hybrid DFT (HSE06) run on Ba₄Zr₃PbO₁₂ in Im3̄m, uniaxial [111] strain of -1.6% finished: computed E_g = 4.05 eV
hybrid DFT (HSE06) run on La4Ag2O in I4/mmm (remark: without LO-TO splitting) finished: top zone-centre optical mode = 320 1/cm
DFT (r2SCAN) run on AgTlSiSe₄ in I4̄ finished: CBM effective mass = 0.17 m_0
DFT (r2SCAN) run on MgZnSe2 in R-3m, -2% biaxial strain in the (0001) plane finished: computed smallest valence-to-conduction band gap at the same k-point = 1.184 eV
optB88-vdW run on SiPtO4 in Cmmm finished: volume per atom = 9.7 A^3/atom
r2SCAN+rVV10 run on Sn₂PtSe₆ in P3̄m1 finished: ΔE_f = -0.44 eV/atom
evGW0@r2SCAN run on PtS₂ in R3̄m, (0001)-plane biaxial strain: -3.6% finished: computed smallest valence-to-conduction band gap at the same k-point = 1.832 eV
DFT (r2SCAN) run on SrAg2S2 in P-3m1 finished: orientationally averaged effective hole mass (harmonic average) = 0.446 m_0
DFT (PBEsol) run on W4Nb3Mo in Cm, +0.75% biaxial strain in the (001) plane finished: minimum optical phonon frequency ω_min at the Γ point (imaginary modes negative) = 142.4 1/cm
MACE-MPA-0 (machine-learned potential) run on Be₂Cd₃STe₄ in Imm2 finished: bulk modulus K = 44 GPa
DFT (PBEsol) run on Sr2TaNbF14 in Pm, +0.75% biaxial strain in the (001) plane (remark: without LO-TO splitting) finished: top zone-centre optical mode = 645 1/cm
SCAN+rVV10 run on PoAlGaSe₄ in I4̄ finished: CBM effective mass = 0.28 m_0
hybrid DFT (HSE06) run on Mg₄Zn₂S₄TeSe in Cm, +4.5% [001]/[010] shear strain finished: minimum optical phonon frequency ω_min at the Γ point (imaginary modes negative) = 62.91 1/cm
DFT (r2SCAN) run on SrPdSi₃ in I4mm (remark: without LO-TO splitting) finished: top zone-centre optical mode = 343 1/cm
HSEsol run on WC-type NbN (remark: without LO-TO splitting) finished: top zone-centre optical mode = 578 1/cm
r2SCAN+rVV10 run on Mo₃S₅Te in P31m finished: ΔE_f = -0.74 eV/atom
MS-PBEl run on Zr2N2Te in P63/mmc, +1% biaxial strain in the (0001) plane finished: average DOS within approximately ±0.2 eV of the Fermi level = 0.092 states/eV per atom, strain energy E_s = 2.479 meV/atom, average in-plane stress (tensile positive) = 2.622 GPa
DFT (PBEsol) run on PtGe in P4/nmm finished: ρ × λ parallel to the c axis = 20.93 10⁻¹⁶ Ω m²
DFT (PBEsol) run on Rh₄Sb₃AsSe₄ in R3 finished: CBM effective mass = 0.33 m_0
SevenNet-l3i5 (machine-learned potential) run on BaCoRhGe2 in I-4m2 finished: ΔE_f = -0.57 eV/atom
SevenNet-l3i5 (machine-learned potential) run on Hf3TaC in Pm-3m finished: bulk modulus K = 131 GPa
DFT (PBEsol) run on Zn₂CdGe₃As₆ in C2 finished: average DOS within approximately ±0.4 eV of the Fermi level = 0.134 states/eV per atom, shear modulus (VRH average) = 31.18 GPa, Hill-averaged Young's modulus = 80.63 GPa, max. Γ phonon freq. (computed cell) = 270.7 1/cm, E_mix (ref. ZnGeAs₂ and CdGeAs₂, both P4̄m2) = 5.079 meV/atom, VRH Poisson's ratio = 0.293
HISS run on NbW₂Mo₉ in Immm finished: average DOS within approximately ±0.4 eV of the Fermi level = 0.387 states/eV per atom
N12 run on CaAuB in P6̄m2 finished: volume per atom = 17.6 A^3/atom